First-principles data

NaLiCuAs (space group Ama2)
functional: PBEsol+U
directionally averaged hole effective mass (harmonic mean): 0.449 m_0

SrAl2S4 (strontium thioaluminate) (space group I422)
functional: SCAN
directionally averaged hole effective mass (harmonic mean): 1.378 m_0

Se (selenium) (space group C222_1)
functional: HSE03
directionally averaged hole effective mass (harmonic mean): 0.838 m_0
experiment: Se (trigonal, P3121): hole mass = 1.4 m_e (density-of-states)

HfZrTiS3Se3 (space group R3)
functional: r2SCAN+D3(BJ)
directionally averaged hole effective mass (harmonic mean): 0.274 m_0
50th-percentile optical transition energy: 2.737 eV
mixing energy relative to Zr2TiS3Se3 and Hf2TiS3Se3 in the R3 structure: 0.165 meV atom⁻¹

Na2CdTiO4 (space group I-4)
functional: r2SCAN
directionally averaged hole effective mass (harmonic mean): 2.893 m_0

Mg2PbSiP4 (space group I-4)
functional: r2SCAN+D3(BJ)
directionally averaged hole effective mass (harmonic mean): 0.352 m_0
mixing energy relative to MgSiP2 and MgPbP2 in the I-42d structure: 3.716 meV atom⁻¹

Pb5S2I6 (space group C2/m), freestanding sheet, 2-layer
functional: r2SCAN+rVV10
directionally averaged hole effective mass (harmonic mean): 0.877 m_0

YAgSSe (space group R-3m)
functional: PBEsol
directionally averaged hole effective mass (harmonic mean): 0.908 m_0
VRH shear modulus G: 19.19 GPa
polycrystalline Young's modulus (Hill): 52.80 GPa
second-order elastic constant C11: 93.69 GPa
second-order elastic constant C12: 66.81 GPa

MnPdO4 (space group C2/m), sheet, 2 layers
functional: HISS
remark: not the ground state
directionally averaged hole effective mass (harmonic mean): 3.442 m_0
largest local magnetic moment (spin contribution): 2.865 Bohr magnetons

Lu2Ge2O7 (lutetium pyrogermanate) (space group C2/m)
functional: r2SCAN
remark: doubtful
directionally averaged hole effective mass (harmonic mean): 2.744 m_0

YVO4 (space group I41/amd)
functional: MS2
directionally averaged hole effective mass (harmonic mean): 4.156 m_0

Mo4S2TeSe5 (space group Pm)
functional: HSE06
directionally averaged hole effective mass (harmonic mean): 0.927 m_0

Cu2SiSeTe2 (space group Cmc2_1)
functional: LDA
directionally averaged hole effective mass (harmonic mean): 0.498 m_0

Sn2PtS4Se2 (space group Cm)
functional: MS-PBEl
remark: doubtful
directionally averaged hole effective mass (harmonic mean): 0.609 m_0

K4Ag3AuZr2S8 (space group C2)
functional: PBEsol
remark: doubtful
directionally averaged hole effective mass (harmonic mean): 0.772 m_0

K3NaO2 (space group P-3m1)
functional: optB86b-vdW
remark: doubtful
directionally averaged hole effective mass (harmonic mean): 4.870 m_0